Calculated properties

diffusion of the Mo self-interstitial along the coincidence interface of tetragonal MoSi2(110) with N-terminated TiN(111), commensurate 4:9 interface supercell, rotated 0.1°, TiN strained 0.9%/0.6%
functional: r²SCAN
remark: this method missed its lab check; an idealized interface
segregation energy of the defect from the MoSi2 lattice interior (negative = trapped at the boundary): -7.95 eV

diffusion of the pair of substitutional P and a vacancy on Si sites along the (211) twin boundary in C11b MoSi2
functional: r²SCAN
remark: not checked against measurements
segregation energy of the defect from the MoSi2 lattice interior (negative = trapped at the boundary): -0.91 eV

diffusion of the Si self-interstitial along the coincidence interface of tetragonal MoSi2(110) with N-terminated WC-type TaN(0001), matched at 4:9 surface cells, rotated by 0.1°, TaN strained by 2.8% and 2.5%
functional: GGA-PBEsol
remark: the same calculation in r2SCAN missed its lab check; an idealized interface
segregation energy of the defect from the MoSi2 lattice interior (negative = trapped at the boundary): -5.98 eV

diffusion of the interstitial F along the coincidence interface of tetragonal MoSi2(110) with β-Si3N4(0001), commensurate 3:1 interface supercell, rotated 29.9°, Si3N4 strained 3.1%/2.8%
functional: GGA-PBEsol
remark: the same calculation in r2SCAN missed its lab check; an idealized interface; some host atoms leave their sites in the lowest form
segregation energy of the defect from the MoSi2 lattice interior (negative = trapped at the boundary): -4.71 eV

diffusion of the interstitial C along the coincidence interface of tetragonal MoSi2(110) with Ti(0001), 4:9 lattice match, 0.1° rotation, strains of 2.8% and 2.5% in Ti
functional: RPBE
remark: the same calculation in r2SCAN missed its lab check; an idealized interface; the defect probably lies lower away from the interface
segregation energy of the defect from the MoSi2 lattice interior (negative = trapped at the boundary): -4.78 eV